Simulation summary

Q: What does DFT-r2SCAN give for an In atom (bonded to 6 O at 2.09 to 2.63 Å) in a-In–Ga–Zn–O with cation ratio In:Ga:Zn = 2:1:2 (defect-free quenched configuration #2) (remark: such values missed their lab check, which had only other elements; a learned potential made the glass)?
A: The quadrupole coupling C_Q of ¹¹⁵In is -270 MHz and the field-gradient asymmetry η is 0.11.

Q: What does DFT-PBEsol give for Sr-substituted polar orthorhombic HfO2 with Sr on 3.12% of cation sites and 1.56% of the O sites vacant to compensate it ((111) film, equibiaxial strain -2%, one SQS realization (Hf31SrO63), lowest unconstrained path found for polarization switching in 32 f.u.) (remark: not checked against measurements)?
A: The switching barrier is 26.5 meV per formula unit.

Task: estimate the DFT-HSE06 result for Cr_W–V_Se complex in free-standing monolayer 2H-WSe2 (remark: a hybrid suits the metal reservoir poorly; not checked against measurements).
Answer: formation energy when neutral (from bcc Cr, bcc W and solid Se) 3.73 eV

Q: What does transition-state theory on rev-vdW-DF2//r2SCAN+rVV10 give for the reaction HfCl4 → HfCl3* + Cl* at a full inhibitor layer of benzenethiol (bound by PhSH → C6H5* + S* + ½ H2; 1.9 per nm²), less one molecule per cell, on clean Ru(0001) (in-plane cell area 1.57 nm², pressure of the gas 10 Pa) (remark: not checked against measurements; with estimated vibrations)?
A: The Arrhenius activation energy of the reaction from the adsorbed state (250 °C) is 0.24 eV, the log10 of the rate constant of the reaction from the adsorbed state in s⁻¹ (250 °C) is 10.8, the log10 of the reverse rate constant in s⁻¹ (250 °C) is 9.2 and the log10 of the forward rate per site in s⁻¹, ignoring the reverse reaction (250 °C) is 4.1.

Task: estimate the rev-vdW-DF2 result for cyclo[CH2CH2CH2CH2CH2] adsorbed on Si-terminated PtSi(011) (axes b < a < c).
Answer: zero-point energy change on adsorption 0 eV, net Bader charge on the adsorbate -0.05 e, work function change on adsorption (one adsorbate per 1.58 nm²) -0.10 eV and highest harmonic wavenumber of the adsorbate 2992 cm-1

Task: estimate the B2GP-PLYP-D3(BJ)//ωB97X-D3(BJ) result for the gas-phase dissociative electron attachment e⁻ + Cu(NEtMe) → Cu⁻ + NEtMe (remark: not checked against measurements).
Answer: thermochemical threshold energy at 0 K 0.89 eV

Q: What does DFT-r2SCAN give for substitutional N at the O site in amorphous InGaZnO4 (defect charge -1, nitride anion with one Ga–N bond of 1.88 Å and three Zn–N bonds of 1.91, 1.92 and 1.94 Å) (remark: a learned potential made the glass)?
A: The highest harmonic wavenumber of the defect's atoms, with the host held is 680 cm-1 and the Bader charge of that N is -1.55 e.

Task: estimate the transition-state theory on rev-vdW-DF2//r2SCAN+rVV10 result for the reaction PhSH → SPh* + H* (by S-H scission, on the surface's metal atoms; PhSH = benzenethiol) on pristine (100) surface of TiN (in-plane cell area 1.16 nm², pressure of the gas 10 Pa) (remark: this method missed its lab check on sticking probabilities; a structure isn't fully relaxed; with estimated vibrations).
Answer: Arrhenius activation energy of the reaction from the adsorbed state (250 °C) 0.28 eV, log10 of the rate constant of the reaction from the adsorbed state in s⁻¹ (250 °C) 9.9, log10 of the reverse rate constant in s⁻¹ (250 °C) 4.4 and log10 of the reaction probability per collision (250 °C) 0.0